Computed values

Cl4 I2 In2 K1 Y1 [P1] by PET-OMAD-S (machine-learned potential) (remark: doubtful: the cell and its end members may not have kept one structure) → mixing energy relative to KYIn2Cl6 and KYIn2I6 in the R3 structure 3.381 meV per atom